## α-cristobalite SiO$_{2}$(101) with a single-silanol surface concentration of 4.9 × 10¹⁴ cm⁻², reaction O-SiHCl2* + H → O-SiCl2* + H2 (hydrogen abstraction by a radical; following O-H* + SiHCl3 → O-SiHCl2* + HCl; the grafted Si is bonded to one O of the surface), 1.63 nm² cell
transition-state theory on RPBE//r2SCAN+rVV10 results
remark: not checked against measurements
log10 of the barrier-crossing rate in s⁻¹ per vacant site from the gas phase at 100 °C and 1 Torr: 5.1
log10 of the barrier-crossing rate in s⁻¹ per vacant site from the gas phase at 200 °C and 1 Torr: 5.3
log10 of the barrier-crossing rate in s⁻¹ per vacant site from the gas phase at 300 °C and 1 Torr: 5.5
log10 of the barrier-crossing rate in s⁻¹ per vacant site from the gas phase at 400 °C and 1 Torr: 5.6

## bare α-Al2O3(0001), etch step *Al + *OH + HCl(g) → *Al-Cl + H2O(g) (HCl turning OH into H2O; once the site has reacted with 1 HCl), 1.37 nm² cell
transition-state theory on ωB97M-V//r2SCAN+rVV10 results
remark: not checked against measurements; a barrierless path may exist; the barrier may be largely the molecule's release from another site; the products lie above the transition state
log10 r (r in s⁻¹ per free site) from the gas phase at 1 Torr, 250 °C: 3.7
log10 r (r in s⁻¹ per free site) from the gas phase at 1 Torr, 600 °C: 3.1
log10 of the rate constant (s⁻¹) from the adsorbed state at 25 °C: 1.9
log10 of the rate constant (s⁻¹) from the adsorbed state at 250 °C: 6.4
log10 of the rate constant (s⁻¹) from the adsorbed state at 600 °C: 8.8

## slab of Si(111) whose top-layer atoms are each capped with one H, etch step (*Si)GeF3 + H2O(g) → *SiH + GeF3(OH)(g) (H2O breaking the last Ge-Si back bond), 1.15 nm² cell
transition-state theory on RPBE//r2SCAN+rVV10 results
remark: r2SCAN+rVV10 missed its lab check on barriers
log₁₀ of the barrier-crossing rate (s⁻¹ per free site) from the gas phase at 25 °C and 1 Torr: -36.1
log₁₀ of the barrier-crossing rate (s⁻¹ per free site) from the gas phase at 250 °C and 1 Torr: -19.7
log₁₀ of the barrier-crossing rate (s⁻¹ per free site) from the gas phase at 600 °C and 1 Torr: -10.8

## H-terminated Ge$_{0.875}$Sn$_{0.125}$(001)-(2×1) apart from the reaction site, pseudomorphically strained to Ge (−1.9%), reaction SiHCl3(g) → SiHCl2* + Cl* (dissociative adsorption) at the two atoms of one dimer (bare Ge and bare Ge), 2.56 nm² cell
transition-state theory on r2SCAN+rVV10 results
remark: this method missed its lab check on barriers; a barrierless path may exist; one random arrangement of the alloy
log10 r (r in s⁻¹ per free site), from the gas phase at 1 Torr and 300 °C: -0.1
log10 r (r in s⁻¹ per free site), from the gas phase at 1 Torr and 400 °C: 0.1
log10 r (r in s⁻¹ per free site), from the gas phase at 1 Torr and 500 °C: 0.2
log10 of the rate constant in s⁻¹ from the adsorbed state at 300 °C: 7.9
log10 of the rate constant in s⁻¹ from the adsorbed state at 400 °C: 8.5
log10 of the rate constant in s⁻¹ from the adsorbed state at 500 °C: 8.9

## H-covered Ge(111), reaction GeH3(g) + H* → GeH4(g) (abstraction by a radical) at a surface Ge atom, 1.25 nm² cell
transition-state theory on r2SCAN+rVV10 results
remark: this method missed its lab check on barriers
log10 r (r in s⁻¹ per free site), from the gas phase at 1 Torr and 300 °C: 3.4
log10 r (r in s⁻¹ per free site), from the gas phase at 1 Torr and 400 °C: 3.5
log10 r (r in s⁻¹ per free site), from the gas phase at 1 Torr and 500 °C: 3.7

## bare Cu(111), reaction aniline → NHPh* + H* (dissociative adsorption), 0.88 nm² cell
transition-state theory on rev-vdW-DF2//r2SCAN+rVV10 results
remark: r2SCAN+rVV10 missed its lab check on barriers
log10 r (r in s⁻¹ per free site), from the gas phase at 1 Torr and 100 °C: -4.5
log10 r (r in s⁻¹ per free site), from the gas phase at 1 Torr and 200 °C: -3.5
log10 r (r in s⁻¹ per free site), from the gas phase at 1 Torr and 300 °C: -2.8
log10 r (r in s⁻¹ per free site), from the gas phase at 1 Torr and 400 °C: -2.3
log10 of the rate constant in s⁻¹ from the adsorbed state at 100 °C: -2.8
log10 of the rate constant in s⁻¹ from the adsorbed state at 200 °C: 0.5

## Si$_{0.5}$Ge$_{0.5}$(100)-(2×1) with one Cl per dimer atom, etch step (*Ge)(*GeCl)(*Si)SiCl + HCl(g) → (*GeCl)(*Si)SiCl2 + *GeH (HCl breaking the Si-Ge back bond), 1.22 nm² cell
transition-state theory on r2SCAN+rVV10 results
remark: this method missed its lab check on barriers; one random arrangement of the alloy
log10 r (r in s⁻¹ per free site) from the gas phase at 1 Torr, 25 °C: -21.2
log10 r (r in s⁻¹ per free site) from the gas phase at 1 Torr, 250 °C: -10.9
log10 r (r in s⁻¹ per free site) from the gas phase at 1 Torr, 600 °C: -5.3
log10 of the rate constant (s⁻¹) from the adsorbed state at 25 °C: -14.9
log10 of the rate constant (s⁻¹) from the adsorbed state at 250 °C: -3.7

## clean Ir(111) slab, etch step CHF3(g) → CHF2 (on 1 Ir) + F (on 1 Ir) (CHF3 breaking its C-F bond), 1.02 nm² cell
transition-state theory on r2SCAN+rVV10 results
remark: not checked against measurements; a structure isn't fully relaxed
log10 r (r in s⁻¹ per free site) from the gas phase at 1 Torr, 25 °C: -24.7
log10 r (r in s⁻¹ per free site) from the gas phase at 1 Torr, 250 °C: -12.9
log10 r (r in s⁻¹ per free site) from the gas phase at 1 Torr, 600 °C: -6.3
log10 of the rate constant (s⁻¹) from the adsorbed state at 25 °C: -18.7
log10 of the rate constant (s⁻¹) from the adsorbed state at 250 °C: -5.3
log10 of the rate constant (s⁻¹) from the adsorbed state at 600 °C: 1.8

## Si$_{3}$N$_{4}$(0001) (β phase) covered by NH$_{2}$ at 6.0 per nm² and NH at 6.0 per nm², etch step (*N)2(*NH)SiF + H2O(g) → (*N)2SiF(OH)···*NH2 (H2O adding across the Si-N back bond (to *NH)), 1.50 nm² cell
transition-state theory on ωB97M-V//r2SCAN+rVV10 results
remark: r2SCAN+rVV10 missed its lab check on barriers
log10 r (r in s⁻¹ per free site) from the gas phase at 1 Torr, 25 °C: -21.8
log10 r (r in s⁻¹ per free site) from the gas phase at 1 Torr, 250 °C: -11.8
log10 r (r in s⁻¹ per free site) from the gas phase at 1 Torr, 600 °C: -6.4
log10 of the rate constant (s⁻¹) from the adsorbed state at 25 °C: -18.3
log10 of the rate constant (s⁻¹) from the adsorbed state at 250 °C: -5.7
log10 of the rate constant (s⁻¹) from the adsorbed state at 600 °C: 0.9

## otherwise H-saturated 4H-SiC(000-1), reaction C2H4(g) → C2H4* (addition to dangling bonds; one C atom bonds to the bare site) at a bare C atom, a neighbouring C bears H, 0.98 nm² cell
transition-state theory on rev-vdW-DF2//r2SCAN+rVV10 results
remark: r2SCAN+rVV10 missed its lab check on barriers
log10 r (r in s⁻¹ per free site), from the gas phase at 1 Torr and 1100 °C: 2.9
log10 r (r in s⁻¹ per free site), from the gas phase at 1 Torr and 1350 °C: 3.0
log10 r (r in s⁻¹ per free site), from the gas phase at 1 Torr and 1600 °C: 3.1

## IrO$_{2}$(110) at zero adsorbate coverage, etch step CH3Cl(g) → CH3 (on 1 Ir) + Cl (on 1 Ir) (CH3Cl breaking its C-Cl bond), 1.20 nm² cell
transition-state theory on RPBE//r2SCAN+rVV10 results
remark: not checked against measurements; its electronic state is in doubt
log10 r (r in s⁻¹ per free site) from the gas phase at 1 Torr, 600 °C: -2.0
log10 of the rate constant (s⁻¹) from the adsorbed state at 25 °C: -5.9
log10 of the rate constant (s⁻¹) from the adsorbed state at 250 °C: 1.8
log10 of the rate constant (s⁻¹) from the adsorbed state at 600 °C: 5.9

## clean Si(001)-2x1, one Sb in the nearest non-bonded like site of the top layer, reaction SiH4(g) → SiH3* + H* (dissociative adsorption) at the two atoms of one dimer (bare Si and bare Si), 2.36 nm² cell
transition-state theory on rev-vdW-DF2//r2SCAN+rVV10 results
remark: r2SCAN+rVV10 missed its lab check on barriers
log10 r (r in s⁻¹ per free site), from the gas phase at 1 Torr and 400 °C: 2.5
log10 r (r in s⁻¹ per free site), from the gas phase at 1 Torr and 600 °C: 2.6
log10 r (r in s⁻¹ per free site), from the gas phase at 1 Torr and 800 °C: 2.8
log10 r (r in s⁻¹ per free site), from the gas phase at 1 Torr and 1000 °C: 2.9
log10 of the rate constant in s⁻¹ from the adsorbed state at 400 °C: 9.8
log10 of the rate constant in s⁻¹ from the adsorbed state at 600 °C: 10.3

## Ge(001)-(2×1):H surface, apart from the reacting sites, reaction PH3(g) → PH2* + H* (dissociative adsorption; PH2 goes to the Ge atom and H to the Sn atom) at the two atoms of one dimer (bare Ge and bare Sn), 2.56 nm² cell
transition-state theory on r2SCAN+rVV10 results
remark: this method missed its lab check on barriers
log10 r (r in s⁻¹ per free site), from the gas phase at 1 Torr and 300 °C: 2.4
log10 r (r in s⁻¹ per free site), from the gas phase at 1 Torr and 400 °C: 2.4
log10 r (r in s⁻¹ per free site), from the gas phase at 1 Torr and 500 °C: 2.4
log10 of the rate constant in s⁻¹ from the adsorbed state at 300 °C: 4.5
log10 of the rate constant in s⁻¹ from the adsorbed state at 400 °C: 5.6
log10 of the rate constant in s⁻¹ from the adsorbed state at 500 °C: 6.5

## Si(001)-(2×1):H surface, apart from the reacting sites, reaction Si2H6(g) → SiH3* + SiH3* (dissociative adsorption; SiH3 goes to the P atom and SiH3 to the Si atom) at the two atoms of one dimer (bare Si and bare P), 2.36 nm² cell
transition-state theory on rev-vdW-DF2//r2SCAN+rVV10 results
remark: r2SCAN+rVV10 missed its lab check on barriers
log10 r (r in s⁻¹ per free site), from the gas phase at 1 Torr and 400 °C: 1.4
log10 r (r in s⁻¹ per free site), from the gas phase at 1 Torr and 600 °C: 1.8
log10 r (r in s⁻¹ per free site), from the gas phase at 1 Torr and 800 °C: 2.0
log10 r (r in s⁻¹ per free site), from the gas phase at 1 Torr and 1000 °C: 2.2
log10 of the rate constant in s⁻¹ from the adsorbed state at 400 °C: 8.9
log10 of the rate constant in s⁻¹ from the adsorbed state at 600 °C: 9.8

## surface-chlorinated monoclinic HfO$_{2}$(-111) (Cl coverage: 9.2 atoms/nm²), ligand transfer Cl* + BBr3 → Br* + BClBr2, which hands Br to a top Hf atom (originally bonded to 4 O and 3 Cl), 1.31 nm² cell
transition-state theory on ωB97M-V//r2SCAN+rVV10 results
remark: r2SCAN+rVV10 missed its lab check on barriers; a lower path may exist; includes the strain of a crowded layer
log10 r (r in s⁻¹ per free site) from the gas phase at 1 Torr, 150 °C: -14.6
log10 r (r in s⁻¹ per free site) from the gas phase at 1 Torr, 250 °C: -11.7
log10 r (r in s⁻¹ per free site) from the gas phase at 1 Torr, 350 °C: -9.7
log10 of the rate constant (s⁻¹) from the adsorbed state at 150 °C: -7.8
log10 of the rate constant (s⁻¹) from the adsorbed state at 250 °C: -4.0
log10 of the rate constant (s⁻¹) from the adsorbed state at 350 °C: -1.4

## H/AlN(0001), with the reaction site excluded from the H coverage, reaction GaH(g) + NH2* → NH(GaH2)* (insertion in a surface bond) at a surface Al atom, H on three top atoms in four, a neighbouring Al bears H, 1.00 nm² cell
transition-state theory on ωB97M-V//r2SCAN+rVV10 results
remark: not checked against measurements; a lower path may exist; the surface rearranged as it relaxed
log10 r (r in s⁻¹ per free site), from the gas phase at 1 Torr and 1100 °C: 0.1
log10 r (r in s⁻¹ per free site), from the gas phase at 1 Torr and 1350 °C: 0.6
log10 r (r in s⁻¹ per free site), from the gas phase at 1 Torr and 1600 °C: 1.0
log10 of the rate constant in s⁻¹ from the adsorbed state at 1100 °C: 2.1
log10 of the rate constant in s⁻¹ from the adsorbed state at 1350 °C: 3.9
log10 of the rate constant in s⁻¹ from the adsorbed state at 1600 °C: 5.2

## uncovered GaN (10-10) crystal face, etch step CF4(g) → CF3 (on 1 Ga and 1 N) + F (on 1 Ga) (CF4 breaking its C-F bond), 0.99 nm² cell
transition-state theory on r2SCAN+rVV10 results
remark: not checked against measurements
log₁₀ of the barrier-crossing rate (s⁻¹ per free site) from the gas phase at 25 °C and 1 Torr: -21.2
log₁₀ of the barrier-crossing rate (s⁻¹ per free site) from the gas phase at 250 °C and 1 Torr: -11.1
log₁₀ of the barrier-crossing rate (s⁻¹ per free site) from the gas phase at 600 °C and 1 Torr: -5.4
log10 of the rate constant in s⁻¹ for reaction from the adsorbed state at 25 °C: -15.9
log10 of the rate constant in s⁻¹ for reaction from the adsorbed state at 250 °C: -3.9
log10 of the rate constant in s⁻¹ for reaction from the adsorbed state at 600 °C: 2.5

## pristine monoclinic ZrO$_{2}$(-111), etch step SF6(g) → F (on 1 Zr) + F (on 2 Zr) + SF4 (on 1 Zr), where the SF4 is held only through its F, with no bond from its S to the surface (SF6 breaking its S-F bond), 1.33 nm² cell
transition-state theory on rev-vdW-DF2//r2SCAN+rVV10 results
remark: not checked against measurements; its electronic state is in doubt; the path was followed in a higher electronic state
log10 r (r in s⁻¹ per free site) from the gas phase at 1 Torr, 25 °C: -6.0
log10 r (r in s⁻¹ per free site) from the gas phase at 1 Torr, 250 °C: -1.6
log10 r (r in s⁻¹ per free site) from the gas phase at 1 Torr, 600 °C: 1.1
log10 of the rate constant (s⁻¹) from the adsorbed state at 25 °C: 0.4
log10 of the rate constant (s⁻¹) from the adsorbed state at 250 °C: 6.4
log10 of the rate constant (s⁻¹) from the adsorbed state at 600 °C: 9.7

## otherwise H-covered Si(001)-2×1, with one As atom in the nearest like top site that isn't bonded to the site, reaction SiH2Cl2(g) → SiH2Cl* + Cl* (dissociative adsorption) at the two atoms of one dimer (bare Si and bare Si), no H on As, 2.36 nm² cell
transition-state theory on RPBE//r2SCAN+rVV10 results
remark: r2SCAN+rVV10 missed its lab check on barriers
log10 r (r in s⁻¹ per free site), from the gas phase at 1 Torr and 400 °C: -0.8
log10 r (r in s⁻¹ per free site), from the gas phase at 1 Torr and 600 °C: -0.3
log10 r (r in s⁻¹ per free site), from the gas phase at 1 Torr and 800 °C: 0.1
log10 r (r in s⁻¹ per free site), from the gas phase at 1 Torr and 1000 °C: 0.4

## clean Y$_{2}$O$_{3}$(111) slab with the bixbyite structure, ligand transfer O* + SOCl2 → O-SOCl* + Cl*, which hands Cl to a top Y atom (originally bonded to 5 O), 1.94 nm² cell
transition-state theory on RPBE//r2SCAN+rVV10 results
remark: not checked against measurements; a lower path may exist
log10 r (r in s⁻¹ per free site) from the gas phase at 1 Torr, 350 °C: -1.9
log10 of the rate constant (s⁻¹) from the adsorbed state at 150 °C: 5.6
log10 of the rate constant (s⁻¹) from the adsorbed state at 250 °C: 6.9
log10 of the rate constant (s⁻¹) from the adsorbed state at 350 °C: 7.7